Crystal  Symmetry  System  Method  Result
Sn2Ge4Te7  No. 166  neutral tellurium vacancy  r²SCAN+rVV10  net magnetic moment of the vacancy supercell relative to the pristine supercell 0.00 μB
Zr6CoAs2  No. 189  (11-21)-oriented surface, ISPIN = 1  r2SCAN meta-GGA  surface energy per unit area 1.73 J m-2
Sr3Ge2Se7  No. 14  sodium replacing strontium  r²SCAN+rVV10, against HSE06's band edges  depth of the defect's deepest level from the nearer band edge 0.62 eV; donor CTL below the CB minimum 2.06 eV; acceptor CTL w.r.t. VBM 0.62 eV
Y3AcBi8Ta4O28  P2/m  -  r²SCANh  formation energy -2.44 eV atom⁻¹